Computed values

| Crystal | Symmetry | Functional | Remark | Electron effective mass [m_e] |
|---|---|---|---|---|
| BiAuO₄ | I4̄ | DFT (r2SCAN) | - | 0.54 |
| Au₂Rb₃CsHCl | Pm | HISS | - | 0.60 |
| PdRb₂F₂I₂ | Pmm2 | TM | - | 0.80 |
| HfLa₂MgO₆ | R3̄ | hybrid DFT (HSE06) | - | 1.52 |
| MgSbAs | Pna2₁ | DFT (r2SCAN) | - | 0.42 |
| HgCs₂GeCl₆ | Fm3̄m | HSE12 | - | 0.25 |
| YLuO₃ | P2/m | GAM | - | 0.44 |
| CsRbSn2O3 | R-3m | r2SCAN-L | - | 0.33 |
| ordered Zr₀.₅Ti₁.₅N₂O | Amm2 | DFT (PBEsol) | doubtful: it relaxed to a cell whose proportions differ from the given one's by over 8% | 0.28 |
| RhTiAs | F4̄3m | DFT (LDA) | - | 0.58 |
| Li₂KPS₄ | I4̄2m | r2SCAN+D4 | - | 0.61 |
| Ga₂S₅ | C2/m | HSE06+D3(BJ) | - | 0.32 |